Simulation summary

aqueous species Cu(C₆H₄N₃)₂⁻, linear, singlet, ligand bound by 2 ring N; ligand, in any protonation state: benzotriazole | B3LYP-D4/C-PCM with 12 explicit outer waters | mean copper–ring nitrogen bond length: 1.881 Å | H-bond count with outer waters (solute as donor): 0.00 | number of solute–outer water hydrogen bonds with the solute as acceptor: 5